First-principles data

1. gaseous GaCl2(AsH3), name: (arsine)dichlorogallium: binary-encounter-Bethe (BEB) theory on Hartree-Fock orbitals with an ωB97M-V threshold (remark: not checked against measurements) σ_max (total electron-impact ionization) 14.1 Å², incident electron energy at maximum ionization cross section 66 eV